[RPBE on r2SCAN geometries] Ru2Al3 (I4/mmm), K substituting for Al (K_Al), most favorable crystallographically distinct site, rich conditions limited only by the pure elements or spontaneous vacancies, no other intermetallics or compounds included (remark: not checked against measurements): solution energy (Ru-rich, K from bulk K) = 5.58 eV, solution energy (Al-rich, K from bulk K) = 6.70 eV
[DD-PBE0 on HSE06 geometries] MgO (Fm-3m), Ga on Mg's site next to a vacancy of O, charge 0, spin 1/2, about C4v symmetry, nucleus: Mg with 5 O at 2.06 to 2.11 Å, 2.86 Å from the atom with the most spin, mean of 4 alike: quadrupole coupling eQVzz/h of ²⁵Mg = 3.90 MHz, net spin on the atom (in its Voronoi cell) = 0.052 electrons
[r2SCAN] W (Pm-3n), vacancy-mediated Au diffusion, replacing tungsten, with a tungsten-site vacancy as its partner (remark: not checked against measurements): migration barrier (in all three dimensions) = 3.53 eV, top of the highest hop in which the guest moves (above the lowest guest-vacancy pair) = 2.32 eV, solute-vacancy binding energy (positive if they attract) = 0.57 eV
[r2SCAN+rVV10] hexagonal wurtzite AlN(0001) slab between the O-terminated (101) surfaces of two RuO2 electrodes shorted together, 8 cation planes thick, rutile RuO2 strained to fit the film, single domain, polarized from bottom to top, with one N vacancy in the outermost layer at the bottom interface, one per 50 Å², neutral cell, planes counted from the interface that the polarization points away from (remark: not checked against measurements; an electrode reconstructed; the defect may be spread over several sites): density of states at the Fermi level in cation plane 1 = 0.0071 per eV per cation, density of states at the Fermi level in cation plane 2 = 0.00091 per eV per cation, density of states at the Fermi level in cation plane 3 = 0.00011 per eV per cation, density of states at the Fermi level in cation plane 4 = 1.6e-05 per eV per cation, density of states at the Fermi level in cation plane 5 = 3.6e-05 per eV per cation, density of states at the Fermi level in cation plane 6 = 0.00025 per eV per cation
[DD-PBE0 on r2SCAN geometries] calcium interstitial in amorphous hydrogenated silicon, 10 at.% hydrogen, defect charge +1, EF at mid-gap, mean over cells (lowest-energy site in each) (remark: not checked against measurements; a learned potential made the glass; the glass settled further in some cells; charge or spin leaves the guest in some cells): solution energy (against a free Ca atom) = -2.92 eV
[r2SCAN] V_O near the m-HfO2(001)/a-SiO2 interface, 5.9 Å from interface 1 in m-HfO2 (remark: one site in one model; shallow levels aren't counted): stable charge with the Fermi level at the VBM of monoclinic HfO2 = 2 e, stable charge with the Fermi level at the CBM of monoclinic HfO2 = -1 e
[r2SCAN] Mo (Im-3m), diffusion of interstitial I, I adjacent to 8 Mo at the highest saddle of the three-dimensional diffusion path, with host Mo shifted out of lattice positions: Bader charge of I = -0.53 e, Bader volume of I = 18.4 Å³
[r2SCAN] In-Ga-Zn oxide (amorphous, 5:1:6 metal atomic ratio), O atom (bonded to 2 In and 2 Zn; 2.85 Å from the defect) at interstitial H (charge +1; as a hydroxyl; nearest metals Zn at 2.4 Å, Zn at 2.4 Å, In at 2.6 Å, Ga at 2.7 Å and In at 2.9 Å) (remark: such values missed their lab check; a learned potential made the glass): quadrupole coupling C_Q of ¹⁷O = 2.26 MHz, field-gradient asymmetry η = 0.54
[r2SCAN] monoclinic ZrO2(010) sandwiched between TiN(001) electrodes, Ti atom (bonded to 5 N at 2.02 to 2.19 Å and 1 Cl at 2.54 Å; bonded to the added Cl; in the electrode's outer plane) at Cl on O's site (2.3 Å into the monoclinic ZrO2(010) from the electrode's outer plane) in a stack (remark: one small model of the interface; the stack has a lower, rebuilt form; includes a wider rearrangement of the stack; the stack's own moments are left out): Bader charge of Ti (ground state) = 1.78 e
[ωB97X-D3(BJ)] an intermediate of the gas-phase ligand exchange ZrF4 + BCl3 → ZrClF3 + BCl2F, singlet, with both the old and the new bonds: Zr-F distance (bond that the reaction breaks) = 2.33 Å, Zr-F Mayer bond order (bond that the reaction breaks) = 0.21, B-Cl distance (bond that the reaction breaks) = 1.90 Å, B-Cl Mayer bond order (bond that the reaction breaks) = 0.91, Zr-Cl distance (bond that the reaction forms) = 2.69 Å, Zr-Cl Mayer bond order (bond that the reaction forms) = 0.44
[r2SCAN+rVV10] adsorbate-free Ta(110), reaction MoCl4* → MoCl3* + Cl* (further dissociation; following MoCl5 → MoCl4* + Cl*; the grafted Mo is bonded to four Ta of the surface), periodic surface cell, 1.23 nm² (remark: not checked against measurements; other bonds change too; the starting surface has a lower form): reaction energy = -0.31 eV
[r2SCAN+rVV10] perovskite NaTaO3, (111) film at -2% biaxial strain, space group P21/c, pseudocubic axes a ≤ b ≤ c (remark: this method missed its lab check; its force constants are noisier than usual; r2SCAN+rVV10 missed a lab check of how strain shifts anatase's soft mode; the soft mode is very sensitive to the pseudopotentials): soft-mode frequency along a = 137 cm-1, soft-mode frequency along b = 113 cm-1, soft-mode frequency along c = 113 cm-1, soft-mode share of the ionic permittivity along a = 0.82, soft-mode share of the ionic permittivity along b = 0.43, soft-mode share of the ionic permittivity along c = 0.43
[r2SCAN] 4H-SiC, complex formed by vanadium substituting for Si and a native C interstitial, 4H polytype, charge 0, Cs symmetry, local vibrational mode: the 2nd highest of 3, an asymmetric Si-C-V stretch (remark: may lie within the host's longitudinal optical band): harmonic wavenumber = 1012 cm-1, harmonic wavenumber (¹³C in place of ¹²C at the defect's C) = 992 cm-1
[HSE06 on r2SCAN+rVV10 geometries] wurtzite AlN alloyed with Dy at 25% of the cation sites, unstressed, one Al36Dy12N48 SQS, +P to −P along the lowest unconstrained path located, 48 f.u. switched (remark: 4f levels left out): theoretical band gap (at the transition state) = 3.9 eV
[HSE06-D3(BJ)//r2SCAN+rVV10 with a ωB97M-V cluster correction] Si(100)-(2×1), with one H on each dimer atom, reaction Si-H* + Cu(dmap)2 → Si-Cu(dmap)* + Hdmap (ligand exchange on a hydrogen-ended surface; dmap = 1-dimethylamino-2-propoxo), 1.18 nm² cell (remark: not checked against measurements): adsorption energy before reaction (negative if bound) = -0.80 eV, reaction energy (from the separated reactants to the separated products) = 0.49 eV, reaction energy (from the separated reactants to the adsorbed products, before desorption) = -0.78 eV, desorption energy of the gaseous product = 1.27 eV
[r2SCAN] TaN (Fm-3m), free-standing 0.74 nm diameter [100] nanowire, 18-atom Ta9N9 repeat unit (remark: this method missed its lab check on elements' work functions): work function = 3.49 eV
[r2SCAN] PtAl2 (Fm-3m), free-standing 1.46 nm thick (110) film, number of atomic layers N = 7: relaxed interlayer spacing (layers 1 and 2 from the top) = 1.991 Å, relaxed interlayer spacing (layers 2 and 3 from the top) = 2.081 Å, relaxed interlayer spacing (layers 3 and 4 from the top) = 2.085 Å
[r2SCAN+rVV10] wurtzite-type ZnO containing Ce at 2.08% of cation sites and charge-balancing cation vacancies at 2.08% of cation sites, zero external stress, single Zn46CeO48 SQS cell, concerted ferroelectric switching via layered hexagonal geometry: volume per cation site (at the transition state) = 22.43 Å³, c/a ratio (at the transition state) = 1.307, theoretical band gap (at the transition state) = 1.4 eV
[LAK on r2SCAN geometries] In-Ga-Zn oxide (amorphous, 3:2:1 metal atomic ratio), O atom (bonded to 2 In and 1 Zn; to 3 In and 1 Zn without the defect; 3.96 Å from the defect) at an O vacancy holding one H (charge -1; as H on metal; the missing O was bonded to 2 In and 1 Ga; nearest metals Ga at 1.9 Å, In at 2.3 Å, In at 2.3 Å, In at 3.3 Å and In at 3.5 Å) (remark: such values missed their lab check; a learned potential made the glass; it may ionize in a larger cell; metals trap two of the electrons, and in HSE06 such forms are almost never as stable as charge +1): quadrupole coupling C_Q of ¹⁷O = 4.47 MHz
[PBEsol ΔSCF on r2SCAN+rVV10 geometries] hydroxylated wurtzite ZnO(0001) (5.6 bridging OH/nm²), surface Zn atom (bonded to 3 O, and to O of the adsorbate; 1.3 Å below the adsorbate-free surface's top heavy atom; one of 2 alike) beside the adsorbed product of the step OH* + H2O2 → OOH* + H2O, θ = 0.92 nm⁻² (remark: the slab has an unscreened polarization field; the slab's own field lowers the top's lines by roughly 0.2 eV against the substrate's; its calibration, in a metal, may not carry over; the product may have lower forms): core-level Zn 2p3/2 binding energy (from the vacuum level of the adsorbate-free surface, calibrated to one measured line) = 1024.13 eV
[ωB97X-D3(BJ)] gaseous PtCpMe3⁺, doublet, cation of: (cyclopentadienyl)trimethylplatinum: shortest Pt-C distance (center to ligand) = 2.037 Å, longest Pt-C distance (center to ligand) = 2.367 Å, smallest C-Pt-C angle = 83 degrees, largest C-Pt-C angle = 92 degrees, smallest C-Pt-Cp angle = 118 degrees, largest C-Pt-Cp angle = 131 degrees
[PBEsol] β-Si3N4(0001) (NH2: 6.0 nm⁻², NH: 6.0 nm⁻²), band of the symmetric Si-O stretch of O bonded to C and Si (mixed with the Si-C stretch of CH2 bonded to C and Si; skeletal bend at Si bonded to C, N and two O; the higher in wavenumber of 2 such; one mode per cell) at the reacting site after the step N-H* + Si(nPr)(OMe)3 → N-Si(nPr)(OMe)2* + MeOH, supercell cross-section 1.5 nm² (remark: not checked against measurements; the product may have lower forms): infrared intensity (per cell, field normal to the surface) = 0.9 km/mol
[r2SCAN] amorphous InGaO_x (In/Ga = 2/1), O atom (neighbours Ga at 2.00 Å (which has 6 O), In at 2.09 Å (6 O), In at 2.14 Å (6 O), In at 2.24 Å (6 O)), undefected host, quenched structure no. 3 (remark: not checked against measurements; a learned potential made the glass): initial-state O 1s binding-energy shift (relative to its element's mean in the defect-free film) = -0.48 eV
[HSE06 ΔSCF on r2SCAN+rVV10 geometries] hydroxylated monoclinic HfO2(-111), with 2.3 terminal OH and 2.3 bridging OH per nm², C atom (in C12H30N4W; bonded to 3 H and N; C-N 1.47 Å; one of 3 alike) of reacted W(NtBu)2(NMe2)2 (turned into C12H31N4OW (with OH from the slab, on Hf and O)), coverage 0.57 per nm² (remark: its lab check passed, but had no case like this; other products may be lower): core-level C 1s binding energy (from the vacuum level of the adsorbate-free surface, calibrated to one measured line) = 290.20 eV
[HSE06] hexagonal GaN, As-Li pair (As_N–Li_i), ground-state configuration in each charge state (remark: the pair may not be bound; not checked against measurements): relaxation volume (charge +2, Fermi level at the valence band top) = 22.4 Å³, relaxation volume (charge +2, Fermi level at the conduction band bottom) = 34.6 Å³, slope of the formation energy with tensile biaxial strain in the (001) plane (charge +2, Fermi level at the valence band top) = -445 meV/%, slope of the formation energy with tensile strain under uniaxial stress along [100] (charge +2, Fermi level at the valence band top, minimum over orientations) = -175 meV/%, slope of the formation energy with tensile strain under uniaxial stress along [100] (charge +2, Fermi level at the valence band top, maximum over orientations) = -140 meV/%
[r2SCAN+rVV10 on r2SCAN geometries] bare amorphous Al2O3, one impact of a neutral 35 eV Ar atom, incident along the normal, aimed at a point 0.1 Å from the highest Al atom, on a line that passes 0.10 Å from Al 0.5 Å below the top and 1.69 Å from O at the top, slab at 0 K, at the moment of the greatest force on the projectile (remark: not checked against measurements; one trajectory, not a mean; a learned potential made the glass): potential energy (relative to the slab at rest and the projectile far away) = 17.54 eV
[r2SCAN on HSE06 geometries] h-BN (P6_3/mmc), O-vacancy pair (O_N–Va_B), at the measured lattice, charge -1, spin 1/2, about C2v symmetry, nucleus: N with 2 B at 1.39 to 1.40 Å, with the most spin, mean of 2 alike: quadrupole coupling eQVzz/h of ¹⁴N = -0.79 MHz, net spin on the atom (in its Voronoi cell) = 0.442 electrons
[DD-PBE0 on HSE06 geometries] 2H-AlN, B-Y pair (B_Al–Y_Al), charge -1, spin 1/2, about Cs symmetry, nucleus: Al with 4 N at 1.88 to 1.92 Å and 1 B at 2.39 Å, 2.39 Å from the atom with the most spin, mean of 2 alike: net spin on the atom (in its Voronoi cell) = 0.077 electrons
[HISS] F on N's site with added H near the interface of Si3N4 on the polar faces of GaN, 3.2 Å inside GaN from interface 1, Si3N4/GaN on the (0001) Ga face (remark: one site in one model; its depth differs with its charge; the same calculation in HSE06 missed its lab check): transition level above valence band of GaN (+3/+1) = 1.70 eV
[rev-vdW-DF2] c-CCH2CH2CHCHCHCH2CH/Ir(100): shortest bond from adsorbate C to surface Ir = 1.91 Å, longest C-C bond length within the adsorbate = 1.55 Å
[r2SCAN with HSE06 band edges] MgZnO2 (Pmc21), interstitial B, an ordered alloy, in the growth that favours it most, with chemical potentials relative to the elements of -2.01 eV for B (remark: a lower state may be missing; the host itself is unstable; the chemical potentials are unsure; an unsure finite-size correction; not checked against measurements): formation energy with Fermi level at valence band top (charge +3) = -4.04 eV, formation energy with Fermi level in mid gap = 1.76 eV
[all-electron r2SCAN ΔSCF on r2SCAN+rVV10 geometries] gaseous formic acid (HCOOH), C atom (bonded to H and 2 O), isolated molecule: core-level C 1s binding-energy shift (relative to C bonded to 4 H in gaseous CH4) = 4.83 eV